{"formula": "Ti(SeO₃)₂", "sg": "P2₁/c", "xc": "r2SCAN", "enthalpy of formation [eV atom⁻¹]": -1.64}
{"formula": "La₂Ni₄CuB₄", "sg": "C2/m", "xc": "r2SCAN", "enthalpy of formation [eV atom⁻¹]": -0.46}
{"formula": "Pd₄In₃", "sg": "R3̄", "xc": "r2SCAN", "enthalpy of formation [eV atom⁻¹]": -0.56}
{"formula": "Sr₃CdO₄", "sg": "Pm3̄m", "xc": "r2SCAN", "enthalpy of formation [eV atom⁻¹]": -2.51}